First-principles data

We ran r2SCAN on Mg5Rh4Au(100) surface (P4/mmm, #123) (5 Mg termination above Rh4Au and, on the other side, Rh4Au termination above 5 Mg) and found that its mean surface energy is 1.78 J/m² and its mean tensile surface stress averaged over directions is 0.8 N/m.
We ran r2SCAN on YHg2(10-11) surface (P6/mmm, #191) (Hg termination above Y) and found that its tensile surface stress averaged over directions is 0.8 N/m.
When a random alloy of As1.25Ni0.75Se3 (P21/c, #14) is calculated with r2SCAN+rVV10 (remark: The cell didn't keep the structure that is given, since its atoms moved up to 1.1 Å from their sites and it was strained by 7%, so its values are those of a distorted form), the volume is 24.1 Å³ per atom.
We ran r2SCAN on the (210) surface of alpha-ZrSi (Pnma) (ending in Si over Zr) and found that its surface energy is 1.57 J/m².
We ran r2SCAN with HSE06 band edges on Mg on Li's site in LiInMo3O8 (P3m1) (in the growth that favours it most) (remark: further charges may be stable) and found that its formation energy with Fermi level at valence band top (charge +1) is -1.19 eV.
We ran r2SCAN with HSE06 band edges on F on Se's site in Zn4Se3S (P-43m) (in the growth that favours it most) and found that its formation energy with Fermi level in mid gap is 1.04 eV.
We ran r2SCAN on Mg6Se5S(131) surface (C2/m, #12) (Mg6Se5S termination above Mg6Se5S) and found that its surface energy is 0.41 J/m².
We ran r2SCAN+rVV10 on CoTeCl (C2/m, #12) and found that its calculated band gap is 0.95 eV.
When the (010) surface of Zr3Fe2Si3 (Cmcm) (ending in 2 Zr over 2 Si) is calculated with r2SCAN, the moment within spheres of topmost atoms (Fe) is 2.02 μB.
When a random alloy of In0.754Al0.246P (F-43m, #216) is calculated with r2SCAN+rVV10, the volume is 24.1 Å³ per atom.
When the (01-11) surface of Ca10(PO4)6Te (P-3) (ending in O over Ca and O, from the bulk band edges) is calculated with HSE06, the ionization potential is 4.99 eV.
We ran r2SCAN with HSE06 band edges on the tantalum vacancy (VTa) in Ta2FePtSn2 (I-42d, #122) (at the defect's most favorable μ limit) and found that its formation energy with Fermi level at valence band top (charge 0) is 3.03 eV, its formation energy with Fermi level at valence band top (charge -1) is 3.54 eV, its formation energy with Fermi level at valence band top (charge -2) is 3.79 eV and its formation energy with Fermi level at valence band top (charge -3) is 4.19 eV.
We ran r2SCAN with HSE06 band edges on sulfur on the fluorine site (SF) in perovskite KMgF3 (remark: further charges may be stable) and found that its emission width at 300 K (hole capture at charge -1) is 0.69 eV.
We ran r2SCAN with HSE06 band edges on interstitial O in MgS2O7 (P-1) (in the growth that favours it most) and found that its formation energy with Fermi level at valence band top (charge +1) is 1.84 eV.
We ran r2SCAN with HSE06 band edges on chlorine on the oxygen site (ClO) in SrAs2O6 (P-31m, #162) (at the defect's most favorable μ limit) (remark: further charges may be stable) and found that its formation energy with Fermi level at valence band top (charge +1) is -0.90 eV, its formation energy with Fermi level at valence band top (charge 0) is 3.47 eV and its formation energy with Fermi level at valence band top (charge -1) is 7.86 eV.
When a pair made of sulfur on the oxygen site and zirconium on the silicon site (SO–ZrSi) in low quartz (SiO2) is calculated with HSE06 (remark: some electrons of S_O–Zr_Si(-2) may be the host's own), the binding energy (positive if they attract) (Fermi level at the conduction band's bottom) is 1.28 eV.
When Li3Ga2(01-12) surface (R-3m, #166) (a half-occupied layer of Li termination above Li and Ga) is calculated with r2SCAN, the tensile surface stress averaged over directions is 0.5 N/m.
We ran r2SCAN+rVV10 on HgBiSb (I4mm) and found that its exfoliation energy is 46.7 meV/Å², its exfoliation energy is 156 meV/atom, its exfoliation energy from a better stacking is 50.8 meV/Å², its layer states at Fermi level is 0.51 per eV per atom and its layer step in vacuum level is 0.24 eV.
When SrIr2(111) surface (Fd-3m, #227) (a half-occupied layer of Ir termination above Sr) is calculated with r2SCAN, the tensile surface stress averaged over directions is 1.5 N/m.
We ran HSE06 on ordered Mg0.25Hg0.5Cd0.25Se(110) surface (I-42m, #121) (Hg2Se2 termination above MgCdSe2, from the bulk band edges) and found that its ionization potential is 6.34 eV.
We ran r2SCAN on a pair made of fluorine on the oxygen site and the magnesium vacancy (FO–VMg) in MgO and found that its transition level above valence band (+1/0) is -0.07 eV and its transition level above valence band (0/-1) is 0.29 eV.
We ran DD-RSH-CAM on the oxygen vacancy (VO) in NbO(AsO4) (P4/n, #85) (2c position, (x, y, z) = (0.25, 0.25, 0.73)) (remark: further charges may be stable) and found that its transition level above valence band (+2/+1) is 4.52 eV and its transition level below conduction band (+2/+1) is 1.81 eV.
We ran r2SCAN on A15 V3Sb(100) surface (Pm-3n, #223) (a half-occupied layer of V termination above V2Sb) and found that its outer atoms move out from slab middle (V) is -0.28 Å.
When the selenium vacancy (VSe) in Y2Se3 (Fddd, #70) (16e Wyckoff site, (x, y, z) = (0.37, 0.12, 0.12)) is calculated with HSE06 (remark: further charges may be stable), the transition level above valence band (+2/+1) is 1.54 eV and the transition level below conduction band (+2/+1) is 0.53 eV.